Simulation summary

Compound; Space group; System; Method; Remark; Result
otherwise H-covered Si(001)-2×1; -; reaction Ge2H6(g) → Ge2H5* + H* (dissociative adsorption) at the two atoms of one dimer (bare Si and bare Si), 2.36 nm² cell; rev-vdW-DF2//r²SCAN+rVV10; r2SCAN+rVV10 missed its lab check on barriers; "ΔE‡ (from the adsorbed state) 0.24 eV; apparent activation energy (TS relative to the separated reactants) -0.23 eV; backward reaction barrier 2.23 eV; overall reaction barrier, maximum energy rise from any state to a subsequent state 0.24 eV"
(2×1) Ge(100) with Cl on every dimer atom, one each; -; "etch step (*Ge)2GeCl2 + Cl(g) → (*Ge)GeCl3 + *Ge• (Cl• breaking the Ge-Ge back bond; once the site has reacted with 1 Cl2), cell area 1.28 nm²"; r²SCAN+rVV10; "this method missed its lab check on barriers; includes the strain of a crowded layer; semilocal DFT tends to lower or remove radicals' barriers; the path was followed in a higher electronic state; without the halogen atom's spin-orbit coupling"; energy of the transition state relative to the isolated reactants -0.24 eV
iridium; Fm-3m, no. 225; freestanding (100) thin film (t = 1.73 nm), 9-layer slab; r2SCAN meta-GGA; -; "separation of atomic planes 1 and 2 from the top after relaxation 1.819 Å; separation of atomic planes 2 and 3 from the top after relaxation 1.944 Å; separation of atomic planes 3 and 4 from the top after relaxation 1.935 Å"
Mo-substitutional Ag in freestanding ML 2H-MoS2; -; -; r²SCAN+rVV10; such values missed their lab check; "ε(+1/0) − Ev 0.28 eV; Ec − ε(+1/0) 1.48 eV; CTL (+1/0) w.r.t. vacuum -5.88 eV; ε(0/-1) − Ev 1.25 eV; Ec − ε(0/-1) 0.51 eV; CTL (0/-1) w.r.t. vacuum -4.91 eV"
amorphous 5:1:6 indium-gallium-zinc oxide; -; "O atom (of a hydroxyl; neighbours In at 2.23 Å (which has 6 O), Zn at 2.29 Å (4 O), In at 2.34 Å (6 O); H at 0.981 Å; 0.98 Å from the defect) at interstitial H (charge -1; as a hydroxyl; nearest metals In at 2.6 Å, In at 2.7 Å, In at 2.7 Å, Zn at 2.8 Å and Ga at 2.9 Å)"; HSE06 ΔSCF on r²SCAN geometries; "a learned potential made the glass; metals trap two of the electrons, and in HSE06 such forms are almost never as stable as charge +1; includes a lasting rearrangement of the glass; without the cell's charged background, about 0.2 eV higher per unit of positive charge"; O 1s core-level shift (CLS) from the mean O binding energy in the pristine film 1.25 eV
the gas-phase dissociative electron attachment e⁻ + NiF(OH) → Ni(OH) + F⁻; -; -; PBE0-D3(BJ)//ωB97X-D3(BJ); not checked against measurements; thermochemical onset at 0 K 1.84 eV
Mo; Im-3m; Mn migration by the vacancy mechanism, path: the lowest for long-range travel, on Mo's site, paired with a vacancy of Mo; DFT (PBEsol); "a rival form or path lies close; a doubtful electronic state; it may have changed its form; this method missed its lab check"; "Em(ΔV/V0 = -1.5%, hydrostatic strain) 1.112 eV; Em(ΔV/V0 = +1.5%, hydrostatic strain) 1.165 eV; lowest migration barrier over all orientations under -2% biaxial strain in the (110) plane 1.000 eV; lowest migration barrier over all orientations under +2% biaxial strain in the (110) plane 1.064 eV"
Q³ α-cristobalite SiO2(101) surface (4.9 SiOH nm⁻²); -; "band of the Hf-N stretch of N bonded to two C and Hf (mixed with the rock of CH3 bonded to N; one mode per cell) at the reacting site after the step O-Hf(C5H5)(NMe2)2* → O-HfH(C5H5)(NMe2)* + MeN=CH2 (earlier: HfCp(NMe2)3 binds at O-H and loses NMe2 as HNMe2), simulation cell of 1.6 nm²"; r²SCAN+rVV10; the product may have lower forms; "average interatomic distance in the bonds that stretch 2.002 Å; Cartesian harmonic force constant k coupling the two atoms along their bond 20.3 eV/Å²; fraction of the band's vibrational character from the assigned motion 45 %"
gas-phase dissociative ionization e⁻ + SbMe2(SMe) → SbMe2 + SMe⁺ + 2 e⁻; -; -; CCSD(T)//ωB97X-D3(BJ); not checked against measurements; thermochemical onset at 0 K 11.76 eV
am-InGaZnO4; -; "O atom (bonded to 2 In and 1 Ga; 2.61 Å from the defect) at interstitial H (charge -1; as H on metal; nearest metals Zn at 1.6 Å, In at 2.1 Å, Zn at 2.8 Å, In at 3.0 Å and Ga at 3.3 Å)"; r2SCAN meta-GGA; "such values missed their lab check; a learned potential made the glass; usually not the lowest form at this charge"; "C_Q(¹⁷O) 4.79 MHz; EFG asymmetry parameter η 0.32"
o-hafnium dioxide; Pca21, no. 29; nitrogen atom occupying an oxygen lattice site (NO), 4a site, nearest neighbours 3 Hf + 1 O, d_avg = 2.21 Å; HSE06 hybrid DFT; "the host's gap may be too narrow; not checked against measurements"; "ε(+4/+3) − Ev 0.84 eV; Ec − ε(+4/+3) 5.23 eV; ε(0/-1) − Ev 2.33 eV; Ec − ε(0/-1) 3.74 eV"
gaseous Te(OH)2; -; name: dihydroxotellurium; ωB97M-V without VV10//ωB97X-D3(BJ); not checked against measurements; orientationally averaged static electronic polarizability 7.28 Å³
reaction Mo(O)H(g) + e⁻ → MoO(g) + H⁻(g); -; -; PBE0-D3(BJ)//ωB97X-D3(BJ); not checked against measurements; thermochemical onset at 0 K 2.25 eV
La-substituted wurtzite Al0.75Sc0.25N (16.7% cation-site substitution); -; single-domain (0001) epitaxial film, -2% biaxial strain, alloy modeled by one Al28Sc12La8N48 SQS; r²SCAN+rVV10; -; "clamped-ion piezoelectric constant e33 -0.75 C/m2; internal-strain part of the piezoelectric stress constant e33 2.18 C/m2; clamped-ion elastic constant C33 353 GPa"
the reaction MoNF5* → MoF5* + N* on Mo/N-terminated β-Mo2N(001); -; -; optB88-vdW//rev-vdW-DF2; the same calculation in rev-vdW-DF2 missed its lab check; activation energy from the adsorbed reactant 0.68 eV
polar orthorhombic (Pca21) Hf0.5Zr0.5O2 with Ti on 9.38% of the cation sites; -; stress-free, one quasi-random Zr15Hf14Ti3O64 cell, uniform polarization reversal with the polar and spacer layers swapping roles; DFT (PBEsol); "the same calculation in r2SCAN+rVV10 missed its lab check; another path to the same state is lower; real films switch at far lower fields"; "theoretical intrinsic coercivity from the steepest slope of the polarization-reversal path, forward 12.1 MV/cm; intrinsic switching field from the maximum slope of the energy path, backward 12.1 MV/cm"